Simulation summary

When Mg at the Al Σ11 (332) symmetric tilt GB with [1-10] tilt axis (fcc) (1 solute atom per 1.12 nm²) is calculated with DFT-PBEsol (remark: only its sign in r2SCAN was checked against measurements), the Rice-Wang embrittlement energy per solute atom, signed negative for embrittlers and positive for cohesion enhancers, solute not redistributed after cleavage is -0.05 eV. We ran DFT-PBEsol on Ir at the Σ13 (510)[001] symmetric tilt grain boundary in bcc Mo (one solute atom per 0.76 nm²) (remark: only its sign in r2SCAN was checked against measurements) and found that its Rice-Wang embrittlement energy per solute atom, signed negative for embrittlers and positive for cohesion enhancers, solute not redistributed after cleavage is -0.35 eV. When La-doped Σ3 (111)[1-10] symmetric tilt grain boundary of fcc Cu (1 solute atom per 0.66 nm²) is calculated with DFT-r2SCAN (remark: only its sign was checked against measurements), the Rice-Wang change in work of separation per solute atom, solute at its most stable site on either fracture surface (negative if embrittling) is -3.45 eV and the segregation-induced change in ideal work of fracture per unit area, solute at its most stable site on either fracture surface is -0.83 J/m2. When Ag solute at the CSL-matched Mo(110)‖Ru(0001) interface (areal solute density 1/1.05 nm⁻², commensurate 15:16 surface cells, θ = 24.7°, ε(Ru) = 3%, 0.9%) is calculated with RPBE (remark: the same calculation in r2SCAN missed its lab check; an idealized interface, with no sites tried inside the Ru), the solute-induced change in the work of separation per solute atom in the Rice-Wang model, solute on the Mo side after fracture (negative = embrittling) is -1.47 eV. We ran RPBE on F at the symmetric [1-210] tilt grain boundary with (20-21) boundary plane in hcp Ru (1 solute atom per 0.72 nm²) (remark: only its sign in r2SCAN was checked against measurements) and found that its Rice-Wang change in work of separation per solute atom, solute at its most stable site on either fracture surface (negative if embrittling) is -3.76 eV. We ran RPBE on manganese substituted for nickel at the Σ11 (113)[1-10] symmetrical tilt grain boundary in fluorite-structured NiSi2 (1 solute atom per 0.72 nm²) (remark: not checked against measurements; the cut leaves faces that lie above the crystal's plain ones) and found that its Rice-Wang change in work of separation per solute atom, solute at its most stable site on either fracture surface (negative if embrittling) is 0.73 eV. We ran RPBE on Sc at the coincidence boundary between Mo (110) and TiN (001) (area per solute 0.84 nm², supercell with 12:10 surface cells, rotation angle 26.2°, in-plane strains in TiN of -1.9% and -4.1%) (remark: the same calculation in r2SCAN missed its lab check; an idealized interface, with no sites tried inside the TiN; the fracture surfaces are metastable) and found that its free-surface minus interface segregation energy per solute atom (Rice-Wang, negative = embrittling), with the solute on the TiN fracture surface is 2.67 eV. We ran RPBE+D4 on Mg at the coherent interface of Cu(111) with two sheets of h-BN (one solute atom per 0.66 nm², matched at 1:1 surface cells, rotated by 0°, BN strained by 0.7% and 0.7%) (remark: the same calculation in r2SCAN missed its lab check; an idealized interface, with no sites tried inside the BN; its dispersion energy is unsure; its electronic state is unsure; includes a transfer of charge that parted faces wouldn't have) and found that its free-surface minus interface segregation energy per solute atom (Rice-Wang, negative = embrittling), with the solute on the BN fracture surface is 1.52 eV.